Calculated properties

compound  symmetry  functional  result
C7H7LaN2O8  #2  r2SCAN+rVV10  closest O–H contact distance 0.98 Å; closest C–H contact distance 1.08 Å; closest C–O contact distance 1.25 Å; closest C–N contact distance 1.33 Å; closest La–O contact distance 2.51 Å
LaYRu2Ga2  P-3m1  r2SCAN  closest Ru–Ga contact distance 2.48 Å; closest Y–Ga contact distance 3.05 Å; closest La–Ru contact distance 3.24 Å